| Compound | Case | Functional | Remark | ΔE for moving the solute from its most stable bulk Ru site to the segregation site (negative = downhill) [eV] |
|---|---|---|---|---|
| Al diffusion along the coincidence interface of Ru(0001) with N-terminated TiN(111) | periodic interface cell with 16:13 surface cells, 13.9° between the lattices, TiN strain 0.3% × 0.3% | RPBE | the same calculation in r2SCAN missed its lab check; an idealized interface | -0.83 |
| diffusion of Al along the (10-13)[1-210] symmetric tilt GB in hcp Ru | - | r²SCAN | this method missed its lab check | -0.51 |
| N diffusion along the coincidence interface of Ru(0001) with Ti(0001) | surface cell ratio 16:13, misorientation 13.9°, Ti strain ε1 = 2.2%, ε2 = 2.2% | r²SCAN | this method missed its lab check; an idealized interface; the defect probably lies lower away from the interface | -3.92 |
| Ti diffusion along the coincidence interface of Ru(0001) with Al-terminated α-Al2O3(0001) | periodic interface cell with 3:1 surface cells, 30° between the lattices, Al2O3 strain -1.6% × -1.6% | GGA-PBEsol | the same calculation in r2SCAN missed its lab check; an idealized interface; the cell's two interfaces act on each other across the thin layer | -1.30 |